First-principles data

Formula; Space group; Method; Result; lab value
orthorhombic GaAlSe3; Imma; PBE; computed band gap 0.0 eV; -
B2 CoFe; Pm-3m; PW91; "electronic density of states near the Fermi level (within about 0.2 eV) 0.755 states/eV per atom; average vF 3.767 10⁵ m/s; spin polarization near the Fermi level -59.16 %; maximum local spin moment 2.741 μ_B"; ordered moment 3.05 μB (ordered CsCl type, for Fe, approximate)